Task: estimate the HSE06+D3 result for a free-standing 2D crystal of ZrSe2I2 (space group C2/m) (3 layers thick).
Answer: cleavage energy Ecl 0.16 J/m^2

Q: What does r2SCAN+D3(BJ) give for a free-standing 2D crystal of HfBiTe (space group R-3m) (2 layers thick)?
A: The cleavage energy Ecl is 0.41 J/m^2.

Task: estimate the PET-OMat-S+D3(BJ) (machine-learned potential) result for a free-standing 2D crystal of ordered SnTe0.25S1.75 (space group P3m1) (1L nanosheet).
Answer: cleavage energy Ecl 0.31 J/m^2

Q: What does r2SCAN+D3(BJ) give for a free-standing 2D crystal of HfVSnS6 (space group Cm) (1L nanosheet)?
A: The cleavage energy Ecl is 0.34 J/m^2.

Q: What does PET-MAD-S 1.6+D3(BJ) (machine-learned potential) give for a free-standing 2D crystal of InClBr2 (space group P1) (2 layers thick)?
A: The cleavage energy Ecl is 0.21 J/m^2.

Q: What does rev-vdW-DF2 give for a sheet of ZnRe2O8 (space group P-3m1) (1 layer)?
A: The cleavage energy Ecl is 0.33 J/m^2.

Task: estimate the r2SCAN+D3(BJ) result for a free-standing 2D crystal of CdCl2-type CdBr2 (2 layers thick).
Answer: cleavage energy Ecl 0.20 J/m^2

Q: What does r2SCAN+rVV10 give for a free-standing 2D crystal of Pb2ZnO2Cl2 (space group C2/m) (1L nanosheet)?
A: The cleavage energy Ecl is 0.40 J/m^2.